orthorhombic Sc$_{6}$Zn$_{2}$In (Immm) by r2SCAN → volume per atom 22.1 Å³ per atom
orthorhombic Cs$_{2}$AgTaS$_{4}$ (Fddd) by r2SCAN + spin-orbit coupling → spin splitting ΔE$_{VB}$ 0.00 meV, k-linear spin-splitting coefficient of the valence band 0.00 eV Å, conduction-band spin splitting 0.00 meV, conduction-band spin-splitting coefficient α 0.00 eV Å
monoclinic Ba$_{6}$S$_{5}$ (C2/m) by HSE06 → computed band-gap energy 0.00 eV
hexagonal YPd$_{3}$Ga$_{2}$ (P6$_{3}$/mmc) by r2SCAN → interband ε$_{2}$ at 0.5 eV 109, interband ε$_{2}$ at 0.75 eV 51, interband ε$_{2}$ at 1 eV 23, interband ε$_{2}$ at 1.25 eV 15, interband ε$_{2}$ at 1.5 eV 9.2, interband ε$_{2}$ at 2 eV 7.1
triclinic In$_{5}$Ga$_{2}$Sn (P$\bar{1}$) by r2SCAN → Bader partial charge averaged over In sites 0.11 e, Bader partial charge averaged over Ga sites -0.21 e, Bader partial charge averaged over Sn sites -0.13 e
tetragonal LaRu$_{2}$SiAs (I4mm) by HSE06 → computed band-gap energy 0.00 eV
orthorhombic La$_{2}$RhGa$_{5}$ (Cmcm) by r2SCAN → nearest-neighbour Rh–Ga distance 2.46 Å, shortest Ga–Ga bond length 2.55 Å, nearest-neighbour La–Ga distance 3.14 Å
monoclinic C$_{6}$H$_{15}$CdN$_{9}$O$_{3}$ (Cc) by r2SCAN+rVV10 → Bader volume averaged over Cd sites 15.7 Å3, Bader volume averaged over C sites 7.7 Å3, Bader volume averaged over O sites 19.2 Å3, Bader volume averaged over N sites 12.6 Å3, Bader volume averaged over H sites 4.3 Å3